r²SCAN run on hexagonal MnRe3Ta2 in P6_3/mmc, hexagonal finished: net magnetic moment μ = 0.00 Bohr magnetons per atom
r²SCAN run on orthorhombic SnPdSm in Pnma, orthorhombic, (100) facet finished: electron work function = 2.61 eV
HSE06 run on monoclinic Ga2TeSe2 in Cc, monoclinic finished: computed electronic band gap = 1.31 eV
r2SCAN+U run on kagome-staircase V2Ni3O8, Vac_O^{×}, oxygen chemical potential at its upper limit finished: formation enthalpy = 4.98 eV
r2SCAN+U run on FeGeSbO6 in P-31c finished: formation enthalpy = -1.70 eV/atom
HSE06 with spin-orbit coupling where it matters, averaged at 300 K, over all directions run on SiTe in R3m finished: HSE06 mean hole effective mass m_h* = 0.11 m₀
r²SCAN run on orthorhombic NbMg2N3 in Cmc2_1, orthorhombic finished: formation enthalpy = -1.20 eV/atom
HSE06 run on Ag2HgSnSe3S in Cm finished: computed electronic band gap = 0.60 eV
r²SCAN run on orthorhombic Nb2TaB4 in Immm, orthorhombic, (017) facet finished: electron work function = 4.09 eV
r²SCAN run on tetragonal AlZn2Ti2 in P4/m, tetragonal, (001) facet finished: γ_surf = 1.90 J/m2
r²SCAN run on ScHf4N5 in I4/m (remark: 100% if the elements aren't told apart) finished: Wulff area ratio A_{hkl}/A_total for the dominant form = 67 %
r²SCAN run on o-FeLuO3, (121) facet finished: γ_surf = 1.29 J/m2
r²SCAN run on Sc3AgN in C2/c, neutral N vacancy, N-rich finished: formation enthalpy = 4.52 eV
r²SCAN run on RbVN2 in I-42d, (100) surface finished: γ_surf = 1.36 J/m2
r²SCAN run on NbIr in Pmma finished: formation enthalpy = -0.59 eV/atom
GGA-PBEsol run on hexagonal CrTiAs in P-62m, hexagonal finished: computed electronic band gap = 0.00 eV
r²SCAN run on orthorhombic W2Nb2Ta in Cmcm, orthorhombic, single lanthanum impurity atom finished: solution energy of La = 2.81 eV, La dissolution enthalpy under solute-saturated conditions = 2.81 eV, change in supercell volume due to one La atom = 9.6 Å3
r²SCAN run on FeB-type TiSi, S_i finished: E_bind (single S interstitial) = -2.75 eV, V(host + one S atom) − V(host) = 18.1 Å3, Δμ_tot of the cell upon incorporation of a single S atom = 0.00 μ_B
the study of adsorption in HSE06 (starting from r2SCAN's structures) run on trigonal In4Sc2O9 in P-3c1, trigonal, (01-12) facet finished: HSE06 adsorption energy of H = 0.02 eV
r²SCAN run on rhombohedral AlMg3Sm4 in R-3m, rhombohedral, (01-18) facet finished: electron work function = 3.51 eV
r²SCAN run on Mg2GeN2 in P42/mbc, (110) surface finished: electron work function = 4.17 eV
HSE06 run on trigonal ZrBi3Ge6O18 in P3, trigonal finished: computed min. direct gap = 1.16 eV
r²SCAN run on hexagonal Al2CoZr6 in P-62m, hexagonal, (11-21) facet finished: γ_surf = 1.78 J/m2
HSE06 run on orthorhombic HgGeN2 in Pna2_1, orthorhombic finished: formation enthalpy = 0.36 eV/atom